Simulation summary

Calculations on Ba<sub>2</sub>Cd<sub>2</sub>BiAsF<sub>2</sub> (space group P2<sub>1</sub>/m, monoclinic) (2/2 SL) with PBE yield a hole mass (harmonic mean over directions) of 0.274 m_e, a shear modulus (Hill average) of 19.18 GPa, a Young's modulus (Hill average) of 49.29 GPa, a Poisson's ratio (Hill average) of 0.285, a longitudinal speed of sound in a polycrystal of 3.108 km/s and a transverse speed of sound in a polycrystal of 1.704 km/s.
With PBE, we obtain for tetragonal barium peroxide a hole mass (harmonic mean over directions) of 3.051 m_e, a shear modulus (Hill average) of 34.75 GPa, a Young's modulus (Hill average) of 88.97 GPa, an elastic constant C11 of 126.5 GPa, an elastic constant C12 of 55.75 GPa and an elastic constant C13 of 35.29 GPa.